Calculated properties

- NbO7Y3 (space group P-1, no. 2): DFT (r2SCAN) elastic stiffness C45 11.6 GPa, elastic stiffness C46 -0.1 GPa, elastic stiffness C56 4.2 GPa
- NbRhV2 (space group Ama2, no. 40): DFT (r2SCAN) elastic stiffness C11 421 GPa, elastic stiffness C12 126 GPa, elastic stiffness C13 127 GPa, elastic stiffness C22 348 GPa, elastic stiffness C23 190 GPa, elastic stiffness C33 350 GPa
- GaIr2Y2 (space group C2/c, no. 15): DFT (r2SCAN) elastic stiffness C11 195 GPa, elastic stiffness C12 89.7 GPa, elastic stiffness C13 99.0 GPa, elastic stiffness C22 174 GPa, elastic stiffness C23 88.9 GPa, elastic stiffness C33 172 GPa
- Al2CaLaPd4 (space group P-6m2, no. 187): DFT (r2SCAN) elastic stiffness C11 141 GPa, elastic stiffness C12 72.8 GPa, elastic stiffness C13 48.4 GPa, elastic stiffness C33 84.0 GPa, elastic stiffness C44 24.5 GPa
- Bi2O8Pd3Rh (space group P-1, no. 2): DFT (r2SCAN) elastic stiffness C44 69.9 GPa, elastic stiffness C55 59.1 GPa, elastic stiffness C66 54.2 GPa, elastic stiffness C14 15.0 GPa, elastic stiffness C15 -14.0 GPa, elastic stiffness C16 4.1 GPa
- BaGaPdZn2 (space group Imm2, no. 44): DFT (r2SCAN) elastic stiffness C44 16.3 GPa, elastic stiffness C55 17.7 GPa, elastic stiffness C66 8.7 GPa
- CaScSn2 (space group Amm2, no. 38): DFT (r2SCAN) elastic stiffness C44 22.0 GPa, elastic stiffness C55 15.8 GPa, elastic stiffness C66 54.8 GPa
- KN7P4 (space group Pnma, no. 62): DFT (r2SCAN) elastic stiffness C11 252 GPa, elastic stiffness C12 80.6 GPa, elastic stiffness C13 53.5 GPa, elastic stiffness C22 239 GPa, elastic stiffness C23 46.8 GPa, elastic stiffness C33 295 GPa
- CoIrTaZn (space group F-43m, no. 216): DFT (r2SCAN) elastic stiffness C11 290 GPa, elastic stiffness C12 200 GPa, elastic stiffness C44 127 GPa
- CoGdNaO6W (space group P21, no. 4): r2SCAN+U elastic stiffness C44 69.4 GPa, elastic stiffness C55 65.5 GPa, elastic stiffness C66 64.8 GPa, elastic stiffness C15 5.0 GPa, elastic stiffness C25 -2.5 GPa, elastic stiffness C35 9.1 GPa
- La4N2SSb2 (space group C2/m, no. 12): r2SCAN+rVV10 elastic stiffness C11 63.8 GPa, elastic stiffness C12 34.4 GPa, elastic stiffness C13 12.8 GPa, elastic stiffness C22 104 GPa, elastic stiffness C23 52.4 GPa, elastic stiffness C33 82.8 GPa
- BiTe4Y5 (space group I4/mmm, no. 139): r2SCAN+rVV10 elastic stiffness C11 106 GPa, elastic stiffness C12 77.9 GPa, elastic stiffness C13 20.0 GPa, elastic stiffness C33 153 GPa, elastic stiffness C44 13.4 GPa, elastic stiffness C66 75.0 GPa
- B6ReY2 (space group Pbam, no. 55): DFT (r2SCAN) elastic stiffness C11 477 GPa, elastic stiffness C12 66.3 GPa, elastic stiffness C13 104 GPa, elastic stiffness C22 472 GPa, elastic stiffness C23 101 GPa, elastic stiffness C33 417 GPa
- Cu2Si4TiZr (space group P4mm, no. 99): DFT (r2SCAN) elastic stiffness C11 244 GPa, elastic stiffness C12 104 GPa, elastic stiffness C13 91.0 GPa, elastic stiffness C33 198 GPa, elastic stiffness C44 119 GPa, elastic stiffness C66 118 GPa
- LaRuPO (space group P4/nmm): DFT (r2SCAN) elastic stiffness C11 229 GPa, elastic stiffness C12 96.6 GPa, elastic stiffness C13 74.2 GPa, elastic stiffness C33 131 GPa, elastic stiffness C44 35.3 GPa, elastic stiffness C66 110 GPa
- gadolinite (Be2FeO10Si2Y2): r2SCAN+U elastic stiffness C46 6.6 GPa